GGA-PBE run on Cd6S3Se2Te (space group #157), -3% [1-100] uniaxial strain finished: strain energy = 3.906 meV atom⁻¹, σ (uniaxial, tension positive) = -1.347 GPa
GGA-PBEsol run on InAlO3 (space group #155), (11-20) plane strained biaxially by -0.8% finished: average volume per atom = 10 A^3/atom
GGA-PBE run on MgNiO2 (space group #12) (remark: doubtful) finished: a-axis lattice constant = 15.49 Å, b lattice parameter = 2.994 Å, c lattice constant = 5.145 Å, density = 5.083 g/cm3, average nearest-neighbour interatomic distance = 2.097 Å, lattice angle β of the conventional cell = 109.2 degrees
GGA-PBE run on Ti3Sn (space group Pm-3m) finished: ΔE_f = -0.3 eV per atom
revTPSS run on LiLu4AlSe8 (space group #216), (110) plane strained biaxially by +2.4% finished: CBM effective mass = 0.28 m0
GGA-PBEsol run on CrZrCN (space group #160), (0001) plane strained biaxially by -1.5% (remark: not the ground state) finished: net magnetization = 0.5 Bohr magnetons per atom
GGA-PBEsol run on MnGa2S4 (manganese thiogallate) (space group #82) finished: net magnetization = 0.7 Bohr magnetons per atom
GGA-PBEsol run on hexagonal rubidium antimonide, -3% [1-100] uniaxial strain finished: lowest optical phonon frequency at Γ (imaginary shown as negative) = 29.35 cm⁻¹
GGA-PBEsol run on Ga4AlPAs4 (space group #160), (0001) plane strained biaxially by +1% finished: strain energy = 2.094 meV atom⁻¹, mean biaxial stress (tension positive) = 1.598 GPa
GGA-PBEsol run on CuInS2 (copper indium sulfide) (space group #166) (remark: doubtful) finished: D(E) averaged from about 0.2 eV below to about 0.2 eV above E_F = 0.374 states/eV per atom
PET-OMAD-S (machine-learned potential) run on Sn3SeTe2 (space group #164), pressure: 8 GPa (remark: without LO-TO splitting) finished: maximum zone-center phonon frequency (no LO-TO splitting) = 161 cm⁻¹
PET-OMat-S (machine-learned potential) run on L11 PtPd (space group R-3m), -1% biaxial strain in the (0001) plane finished: strain energy = 3.159 meV atom⁻¹, mean biaxial stress (tension positive) = -3.378 GPa
LDA run on Hf2NTe (space group #25) finished: D(E) averaged from about 0.2 eV below to about 0.2 eV above E_F = 0.496 states/eV per atom, mean Fermi speed = 3.681 10⁵ m/s
MACE-MPA-0 (machine-learned potential) run on InGaAl2S6 (space group Pm) finished: ΔE_f = -0.8 eV per atom
PBE+D3(BJ) run on ScSb3STe5 (space group #160) finished: average volume per atom = 29 A^3/atom
HSE06@PBE run on Na2H3CO4F (space group #11), (010) plane strained biaxially by -2% finished: calculated lowest direct bandgap = 7.323 eV